Simulation summary

Be$_2$N$_3$H$_3$B$_2$F$_4$ in P3, carriers: holes / HSE06 with spin-orbit coupling where it matters, at 300 K / hole density-of-states effective mass (HSE06): 2.53 m_0
ScIrSeS2 in Pnma / DFT (r2SCAN) / G-modulus: 64 GPa / Young's modulus E: 161 GPa
lithium uranium fluoride LiUF$_6$ in R$\bar{3}$ / r2SCAN+U / G-modulus: 18 GPa / Young's modulus E: 38 GPa
Nb$_2$TaLiNa$_2$O$_6$ in Cmcm / hybrid DFT (HSE06) / calculated bandgap energy: 2.39 eV
scandium iridium hydride ScIr$_3$H in Pm$\bar{3}$m / DFT (r2SCAN) / atomic volume: 12.5 Å³/atom
Ti5Ge2N8 in Cmmm, (100) surface / DFT (r2SCAN) / specific surface energy: 1.40 J/m2
barium palladium arsenide Ba$_4$PdAs$_2$ in I$\bar{4}$2d, temperature: 600, bands: hse06, carriers: electrons, doping: 19 / r2SCAN's bands fitted to HSE06's (with spin-orbit coupling) / HSE06+SOC band gap of the bands used: 0.93 eV
BeNb2O4 in P63/mmc / DFT (r2SCAN) / G-modulus: 113 GPa / Young's modulus E: 281 GPa
lithium palladium hydride LiPd$_3$H$_4$ in Pbam / isotropic Eliashberg theory in r2SCAN / isotropic Migdal–Eliashberg critical temperature: 0.5 K
AlGaGeSiAs$_2$ in P3m1 / hybrid DFT (HSE06) / HSE06 Fermi surface complexity factor for electrons: 9.4 / HSE06 electron effective mass along the lightest direction: 0.28 m_0 / HSE06 conduction-band effective mass in the heavy-mass direction: 2.52 m_0 / minimum vertical separation between the two lowest conduction bands near the CBM (HSE06): 0.42 eV / assured electron complexity factor (HSE06): 9.4 / assured conduction-band density of states effective mass at the HSE06 level: 1.75 m_0
aluminum zirconium nitride AlZr$_3$N$_2$ in P6$_3$/mmc, (10$\bar{1}$2) surface plane / DFT (r2SCAN) / specific surface energy: 1.87 J/m2
ZnGeP$_2$ in I$\bar{4}$2d, temperature: 300 / Boltzmann equation in PET-MAD, on a structure that the potential relaxed and DFT didn't / MLIP-BTE ⟨κ$_{lat}$⟩ at 300 K: 39.74 W/m-K / κ$_{ph}$ at 300 K along the most thermally conductive direction, from the BTE using a machine learning potential (MLP): 39.96 W/m-K / smallest principal value of the MLIP-based BTE lattice thermal conductivity tensor at 300 K: 39.29 W/m-K / MLIP-based Boltzmann-transport lattice thermal conductivity anisotropy (highest/lowest direction) at 300 K: 1.02 / isotropic average of κ$_l$ at 300 K in the absence of isotopic disorder (MLFF-based Boltzmann transport calculation): 43.37 W/m-K / average phonon linewidth-to-frequency ratio at 300 K from the Boltzmann transport equation with a machine-learned interatomic potential: 0.80 % [measured: thermal conductivity = 0.35 W/(cm K) (chalcopyrite, single crystal)]